## Pb3U2Se8 (C2/m)
r2SCAN+rVV10 results
nearest neighbours (U–Se): 2.66 Å
nearest neighbours (Pb–Se): 2.96 Å

## rhombohedral GaCoO3 (No. 148)
r2SCAN+U results
nearest neighbours (Ga–O): 1.90 Å
nearest neighbours (Co–O): 1.91 Å

## monoclinic KCoS2O8 (No. 12)
r2SCAN+U results
nearest neighbours (S–O): 1.45 Å
nearest neighbours (Co–O): 1.97 Å
nearest neighbours (K–O): 2.82 Å

## monoclinic TaPuO6 (No. 12)
r2SCAN+U results
nearest neighbours (Ta–O): 1.97 Å
nearest neighbours (Pu–O): 1.99 Å

## tetragonal RhCoTa2 (No. 123)
r²SCAN results
nearest neighbours (Ta–Co): 2.66 Å
nearest neighbours (Ta–Rh): 2.78 Å

## orthorhombic Eu2(CO3)2(C2O4)·2H2O (No. 38)
r²SCAN results
nearest neighbours (H–O): 0.97 Å
nearest neighbours (C–O): 1.25 Å
nearest neighbours (Eu–O): 2.43 Å

## tetragonal Al4ZnCu15 (No. 123)
r²SCAN results
nearest neighbours (Cu–Al): 2.56 Å
nearest neighbours (Cu–Cu): 2.56 Å
nearest neighbours (Cu–Zn): 2.56 Å

## hexagonal Al3CuMg3Ge2 (No. 189)
r²SCAN results
nearest neighbours (Cu–Al): 2.56 Å
nearest neighbours (Al–Ge): 2.60 Å
nearest neighbours (Mg–Cu): 2.68 Å

## tetragonal Cu2BiNaF8 (No. 97)
r2SCAN+U results
nearest neighbours (Cu–F): 1.90 Å
nearest neighbours (Bi–F): 2.35 Å
nearest neighbours (Na–F): 2.40 Å

## La2YScSb4 (P2/m)
r2SCAN+rVV10 results
nearest neighbours (Sc–Sb): 3.02 Å
nearest neighbours (Y–Sb): 3.09 Å
nearest neighbours (La–Sb): 3.20 Å

## orthorhombic K2HI (No. 62)
r2SCAN+rVV10 results
nearest neighbours (K–H): 2.69 Å
nearest neighbours (K–I): 3.49 Å

## cubic GaCa3N (No. 221)
r²SCAN results
nearest neighbours (Ca–N): 2.43 Å
nearest neighbours (Ca–Ga): 3.43 Å

## orthorhombic Ga2InRhSc3Ge2 (No. 38)
r²SCAN results
nearest neighbours (Rh–Ga): 2.58 Å
nearest neighbours (Ga–Ge): 2.59 Å
nearest neighbours (Sc–Rh): 2.66 Å
nearest neighbours (In–Ge): 2.69 Å
nearest neighbours (Sc–Ge): 2.83 Å

## ScNiC2 (Amm2)
r²SCAN results
nearest neighbours (C–C): 1.36 Å
nearest neighbours (Ni–C): 1.88 Å
nearest neighbours (Sc–C): 2.48 Å

## trigonal Sn2Au2CeBa (No. 164)
r²SCAN results
nearest neighbours (Au–Sn): 2.79 Å
nearest neighbours (Ce–Au): 3.25 Å
nearest neighbours (Ba–Sn): 3.70 Å

## tetragonal SnNi2Sc2 (No. 127)
r²SCAN results
nearest neighbours (Ni–Ni): 2.48 Å
nearest neighbours (Sc–Ni): 2.67 Å
nearest neighbours (Ni–Sn): 2.80 Å